Task: estimate the GGA-PBEsol result for Mg₂NH [R3̄m].
Answer: formation energy from the elements -0.56 eV per atom

Task: estimate the HSE result for ordered Mg₀.₂₅Cd₀.₇₅S [R3m] (-1.5% biaxial strain parallel to (101̄0)).
Answer: average volume per atom 24.4 Å³/atom

Q: What does GGA-PBEsol give for MgZnGeO₄ [Imma]?
A: The compression modulus is 164 GPa.

Task: estimate the rVV10 result for NbTe₂ [P6₃/mmc].
Answer: lowest zone-centre optic mode frequency (negative when imaginary) 17.35 1/cm

Task: estimate the MACE-MPA-0 (machine-learned potential) result for CaCu₃B [P6̄m2].
Answer: compression modulus 71 GPa

Q: What does WC give for YPdP [P6₃/mmc]?
A: The formation energy from the elements is -1.33 eV per atom.

Task: estimate the SevenNet-l3i5 (machine-learned potential) result for La₃SnO [Pm3̄m].
Answer: average volume per atom 26.0 Å³/atom

Q: What does LDA (VWN) give for Li₅In₄ [P3̄m1]?
A: The calculated electronic band gap is 0.00 eV.

Task: estimate the HSE result for K₄OBrI [I4mm].
Answer: formation energy from the elements -1.49 eV per atom

Task: estimate the r2SCAN+rVV10 result for LiZnPO₄ [I4̄] (remark: doubtful: it includes the strain energy of another functional's geometry).
Answer: formation energy from the elements -2.40 eV per atom

Task: estimate the GGA-PBEsol result for Be₃ZnSeTe₃ [Pm].
Answer: average volume per atom 22.1 Å³/atom

Task: estimate the r²SCAN result for Zn₂OSe [I4̄2d].
Answer: lowest zone-centre optic mode frequency (negative when imaginary) 86.20 1/cm

Task: estimate the r²SCAN result for ScTiNi₄ [F4̄3m].
Answer: volumetric mass density 7.079 g/cm^3, mean NN distance 2.520 Å, lattice parameter along the a axis 6.749 Å and average of the 6 shortest interatomic distances from the Ni site 2.386 Å

Q: What does GGA-PBEsol give for Be5STe4 [R3m]?
A: The formation energy from the elements is -0.44 eV per atom.

Task: estimate the rVV10 result for HfTa₂Pt₂S₁₀ [C2/m] (ε_biax = +1.5% in the (100) plane, all other strains zero).
Answer: density of states within about 0.4 eV of the Fermi energy 0.347 states/eV per atom, strain energy 4.783 meV atom⁻¹ and average in-plane stress (tensile positive) 2.333 GPa

Task: estimate the r2SCAN+D4 result for ordered Mg₀.₂Cd₀.₈O [I4̄] (remark: doubtful).
Answer: mean high-frequency relative permittivity 5.217 and orientationally averaged refractive index in the long-wavelength limit 2.284